Q: What does transition-state theory on optB88-vdW//r2SCAN+rVV10 give for MoO2Cl2 adsorbed on a full inhibitor layer of dichlorodimethylsilane (bound by SiMe2Cl2 → SiC2H6* + 2 Cl*; 2.0 per nm²) on clean (110) surface of tungsten (cell footprint 1.48 nm²) (remark: not checked against measurements; the inhibitors move aside, over an unknown barrier; with estimated vibrations)?
A: The Arrhenius activation energy of molecular desorption (400 °C) is 2.54 eV, the log10 of the rate constant of molecular desorption in s⁻¹ (250 °C) is -6.5, the log10 of the rate constant of molecular desorption in s⁻¹ (400 °C) is -1.0 and the log10 of the rate constant of molecular desorption in s⁻¹ (550 °C) is 2.4.

Task: estimate the HSE06 on r2SCAN geometries result for an H atom (of a hydroxyl; nearest O at 0.966 and 2.65 Å; its O has Ga at 1.89 Å (which has 4 O), Zn at 2.02 Å (4 O)) at an O vacancy holding two H (charge +2; as one H on metal and a hydroxyl; the missing O was bonded to 2 In and 1 Zn; nearest metals In at 2.0 Å, Zn at 2.5 Å, Zn at 2.8 Å, Zn at 3.7 Å and Ga at 4.0 Å) in amorphous InGaZnO$_4$ with a low mass density of 4.75 g cm⁻³ (remark: such values missed their lab check, which had only other elements; a learned potential made the glass; includes a lasting rearrangement of the glass).
Answer: quadrupole coupling C_Q of ²H 0.300 MHz and field-gradient asymmetry η 0.05